DFT results

We ran r2SCANh on CaSnO3 [R-3] and found that its static ε<sub>r</sub> is 9.8. Experiment gives CaSnO3 (perovskite, Pnma) a static permittivity of 14 (ceramic, 293 K, at 1 MHz).

We ran DFT (r2SCAN) on trigonal NiVTe<sub>2</sub> [P-3m1] and found that its shear modulus is 31 GPa and its Young's modulus is 80 GPa.

We ran r2SCAN+rVV10 on monoclinic ordered AgGaTe<sub>0.5</sub>Se<sub>1.5</sub> [C2] and found that its mass density is 5.79 g/cm^3, its ΔE vs. competing phases is 12 meV/atom and its cohesive energy per atom is 3.33 eV per atom.

When monoclinic In<sub>3</sub>PTe<sub>3</sub> [Cc] is calculated with DFT (r2SCAN), the formation energy from the elements is -0.41 eV per atom.

When Zn<sub>2</sub>SiO<sub>4</sub> phase II is calculated with ensemble Monte Carlo (on r2SCAN's valleys corrected by HSE06), the electron ⟨v⟩ over the first 50 nm travelled at F = 300 kV/cm is 1.379 10⁷ cm/s and the electron drift velocity under an applied field of 300 kV/cm is 1.43 10⁷ cm/s.

We ran r2SCAN+U on zircon-type ScVO4 [I41/amd] (temperature: 300) and found that its lattice thermal conductivity along the most conductive direction at 300 K (BTE, r2SCAN+U) is 3.87 W m⁻¹ K⁻¹, its orientation-averaged κ<sub>ph</sub> at 300 K with all elements monoisotopic (Boltzmann transport, r2SCAN with a Hubbard U correction) is 3.76 W m⁻¹ K⁻¹, its 4-phonon to total scattering rate ratio τ<sub>4ph</sub>⁻¹/τ<sub>tot</sub>⁻¹ for heat-carrying modes (phonon BTE, r2SCAN+U, 300 K) is 15.1 %, its Λ<sub>50</sub> (r2SCAN+U phonon BTE, 300 K) is 3.0 nm, its lattice thermal conductivity along the a axis at 300 K from the Boltzmann transport equation with r2SCAN+U is 3.87 W m⁻¹ K⁻¹ and its κ<sub>lat</sub>,b (300 K, BTE, r²SCAN+U) is 3.87 W m⁻¹ K⁻¹.

We ran hybrid DFT (HSE06) on trigonal Ba<sub>5</sub>Ta<sub>4</sub>O<sub>15</sub> [P-3m1] (temperature: 300) and found that its c-axis lattice thermal conductivity at 300 K from the Boltzmann transport equation with HSE06 is 1.81 W m⁻¹ K⁻¹.

We ran DFT (r2SCAN) on monoclinic Zr<sub>6</sub>C<sub>5</sub> [C2/m] and found that its r2SCAN resistivity of a square wire of width 8 nm at 300 K, including any spin-orbit correction is 33.6 micro-ohm cm, its electron transport relaxation time τ<sub>tr</sub> at 300 K (Drude model, r2SCAN, incl. any SOC correction) is 19.0 fs, its electrical resistivity due to phonon scattering at 77 K in the Ziman approximation, using r2SCAN with any correction for spin-orbit interaction is 1.21 micro-ohm cm, its unscreened plasma frequency ω<sub>p</sub> from the r²SCAN functional is 3.55 eV, its phonon-limited TCR at 300 K (r2SCAN, including any SOC correction) is 0.493 % per K and its r2SCAN electrical resistivity anisotropy ratio (max/min, including any SOC correction) is 1.41.

We ran r2SCANh, of the electrons alone, at long wavelengths on monoclinic Ca<sub>5</sub>(BO<sub>3</sub>)<sub>3</sub>F [Cm] and found that its n<sub>max</sub> − n<sub>min</sub> is 0.049 and its refractive index is 1.645. Experiment gives it a size of the birefringence of 0.053 (single crystal, at 589 nm).

We ran DFT (r2SCAN) on cubic BiPtS [P2<sub>1</sub>3] and found that its formation energy from the elements is -0.36 eV per atom.

We ran G0W0 from PBEsol on Co3C [Pnma] and found that its electron lifetime at 2 eV (G0W0 on PBEsol) is 3.2 fs, its electron IMFP at 2 eV from PBEsol-based G0W0 is 0.9 nm, its electron IMFP at 5 eV from PBEsol-based G0W0 is 0.6 nm, its hole lifetime at 2 eV (G0W0 on PBEsol) is 2.0 fs, its hole λ<sub>inel</sub> (2 eV, G₀W₀ on PBEsol) is 0.2 nm and its majority-to-minority electron IMFP ratio λ↑/λ↓ at 2 eV from G₀W₀ with a PBEsol starting point is 2.79.

We ran DFT (r2SCAN) on monoclinic Sn<sub>5</sub>Te<sub>6</sub> [C2/m] (temperature: 300) and found that its 4-phonon to total scattering rate ratio for heat-carrying modes (phonon BTE, r2SCAN, 300 K) is 13.9 %, its cutoff MFP giving half of the total lattice thermal conductivity at 300 K by the BTE with the r2SCAN meta-GGA is 10.7 nm and its increase in κ<sub>L</sub> from natural abundance to isotopically pure at 300 K in r2SCAN is 0.4 %.